DFT results

DFT-PBEsol run on hydroxylated monoclinic HfO2(-111), with 2.3 terminal OH and 2.3 bridging OH per nm², band of the symmetric Ga-C stretch of CH2 bonded to C and Ga (2 modes per cell) at the reacting site after the step O-H* + GaEt3 → O-GaEt2* + C2H6, 1.3 nm² cell (remark: the product may have lower forms) finished: average length of the stretching bonds = 1.980 Å
DFT-PBEsol run on a-SiO2 surface at a coverage of 4.1 OH/nm², band of the Si-O stretch of OH bonded to Si (mixed with the motion of the slab's own bonds; the 2nd highest in wavenumber of 3 such; 2 modes per cell) at the reacting site after the step O-H* + HfCl4 → O-HfCl3* + HCl, cell area 1.5 nm² (remark: one small patch, and a learned potential made the glass; the product may have lower forms) finished: average length of the stretching bonds = 1.617 Å
r²SCAN+rVV10 run on clean Rh(111), band of the antisymmetric N-C stretch of CH3 bonded to N (mixed with the rock of CH3 bonded to N; the higher in wavenumber of 2 such; one mode per cell) at the reacting site after the step SiMe3(NMe2) → SiMe3* + NMe2*, cell area 1.0 nm² (remark: the product may have lower forms) finished: average length of the stretching bonds = 1.466 Å, bond-projected interatomic force constant in Cartesian coordinates = 17.8 eV/Å², proportion of the band due to the named motion = 56 %
rev-vdW-DF2 run on a-Al2O3 surface at a coverage of 7.2 OH/nm², band of the O-H stretch of OH bonded to Al and Hf (one mode per cell) at the reacting site after the step O-H* + HfCl4 → O-HfCl3* + HCl, cell area 1.1 nm² (remark: one small patch, and a learned potential made the glass; other bonds also changed, which the equation doesn't show; the product may have lower forms) finished: average length of the stretching bonds = 0.971 Å
rev-vdW-DF2 run on clean Ru(0001), band of the symmetric B-Cl stretch of Cl bonded to B and Ru (mixed with the Ru-B stretch of B bonded to two Cl and three Ru; one mode per cell) at the reacting site after the step BCl3 → BCl2* + Cl*, cell area 1.0 nm² (remark: the product may have lower forms) finished: average length of the stretching bonds = 1.883 Å
rev-vdW-DF2 run on clean Ge(100)-p(2×2) with buckled dimers, band of the antisymmetric C-H stretch of CH2 bonded to C and N (the lower in wavenumber of 2 such; one mode per cell) at the reacting site after the step Hf(NEtMe)4 → Hf(NEtMe)3* + NEtMe*, cell area 1.3 nm² (remark: the product may have lower forms) finished: average length of the stretching bonds = 1.112 Å
r²SCAN+rVV10 run on otherwise hydrogen-terminated Si(111) surface, band of the antisymmetric Si-Cl stretch of Cl bonded to Si (one mode per cell) at the reacting site after the step SiHCl3(g) → SiHCl2* + Cl* (at two neighbouring top atoms (bare Si and bare Si)), cell area 1.2 nm² (remark: the product may have lower forms) finished: average length of the stretching bonds = 2.049 Å, bond-projected interatomic force constant in Cartesian coordinates = 14.8 eV/Å²
r²SCAN+rVV10 run on β-Si3N4(0001) surface terminated with 6.0 NH2 and 6.0 NH per nm², band of the antisymmetric N-H stretch of NH2 bonded to Hf (the higher in wavenumber of 2 such; one mode per cell) at the reacting site after the step N-H* + N-Hf(NH2)3* → (N)2Hf(NH2)2* + NH3 (earlier: HfCl4 binds at N-H and loses Cl as HCl, then NH3 replaces the grafted group's Cl with NH2, releasing HCl (three times)), cell area 1.5 nm² (remark: the product may have lower forms) finished: average length of the stretching bonds = 1.011 Å, bond-projected interatomic force constant in Cartesian coordinates = 42.0 eV/Å²
r²SCAN+rVV10 run on a-InGaZnO4 surface at a coverage of 6.9 OH/nm², band of the antisymmetric Si-H stretch of SiH2 bonded to two O (one mode per cell) at the reacting site after the step O-SiH2(NEt2)* + H2O → O-SiH2(OH)* + HNEt2 (earlier: SiH2(NEt2)2 binds at O-H and loses NEt2 as HNEt2), cell area 1.2 nm² (remark: one small patch, and a learned potential made the glass; the product may have lower forms) finished: average length of the stretching bonds = 1.498 Å, bond-projected interatomic force constant in Cartesian coordinates = 14.6 eV/Å²
HSE06-D3(BJ) run on hydroxylated monoclinic ZrO2(001), with 7.5 bridging OH per nm², band of the O-H stretch of hydrogen-bonded OH bonded to two Zr (4 modes per cell), 1.1 nm² cell finished: average length of the stretching bonds = 0.970 Å
rev-vdW-DF2 run on clean Mo(110), band of the C-C stretch of CH bonded to two C and two Mo (mixed with the bend of CH bonded to two C and three Mo; bend of CH bonded to two C and two Mo; one mode per cell) at the reacting site after the step Pt(MeCp)Me3 → Pt(MeCp)Me2* + Me*, cell area 1.1 nm² (remark: other bonds also changed, which the equation doesn't show; the product may have lower forms) finished: average length of the stretching bonds = 1.530 Å
DFT-PBEsol run on (10-10) face of AlN whose topmost Al atoms each carry one NH2 and whose topmost N atoms each carry one H, band of the antisymmetric Al-N stretch of NH bonded to three Al (2 modes per cell) at the reacting site after the step N-H* + N-Hf(NH2)3* → (N)2Hf(NH2)2* + NH3 (earlier: HfCl4 binds at N-H and loses Cl as HCl, then NH3 replaces the grafted group's Cl with NH2, releasing HCl (three times)), cell area 0.9 nm² (remark: the product may have lower forms) finished: average length of the stretching bonds = 1.888 Å